Computed values

compound, space group, case, theory, remark, result
GaAg2Sr, "R-3m, #166", "+1.6% [1-100] uniaxial strain, lateral dimensions fixed", HSE06, doubtful, total energy per atom referenced to zero strain 2.463 meV/atom
KSr2O6I, R-3, +0.75% biaxial strain in the (11-20) plane, SevenNet-l3i5 (machine-learned potential), -, total energy per atom referenced to zero strain 0.484 meV/atom; half-trace of the in-plane stress tensor (compression negative) 0.640 GPa
digallium pentatelluride, "C2/m, #12", -, r2SCAN+rVV10, -, formation energy per atom -0.28 eV per atom
LaBa3, "P-6m2, #187", -, r²SCAN, -, average volume per atom 54.8 A^3/atom
NiCu3Ag2, P-3m1, +2% uniaxial strain along [0001], HSE06, -, average volume per atom 13.9 A^3/atom
Cu3Y2Si, "R-3m, #166", -, PET-OMat-S (machine-learned potential), -, average volume per atom 17.0 A^3/atom
Ba3Sb2O8, "R-3m, #166", -, r2SCAN+D3(BJ), -, frequency of the lowest Γ-point optical mode (negative values denote imaginary frequencies) -44.66 cm^-1; mean electronic dielectric constant ε∞ 3.504; isotropically averaged refractive index n(λ → ∞) 1.872; double refraction (ne − no) 0.046
ε-SnCu3, "Pmmn, #59", [010]–[100] shear strain: +3%, MACE-MPA-0 (machine-learned potential), -, total energy per atom referenced to zero strain 1.636 meV/atom; τ 1.204 GPa
WAlInO6, "P-31c, #163", (0001) plane strained biaxially by +2%, MACE-MPA-0 (machine-learned potential), -, total energy per atom referenced to zero strain 9.471 meV/atom; half-trace of the in-plane stress tensor (compression negative) 6.470 GPa
GaBa, "R-3m, #166", uniaxial strain ε = -3% along [11-20], GGA-PBEsol, -, total energy per atom referenced to zero strain 4.332 meV/atom; applied uniaxial stress (σ > 0 for tension) -1.492 GPa
Cu3PdPt2, "P4/mmm, #123", -, HSE06, -, average volume per atom 13.6 A^3/atom
Ga2Al2PAs3, Fmm2, +1.5% biaxial strain in the (001) plane, optB88-vdW, -, calculated VBM–CBM gap 1.06 eV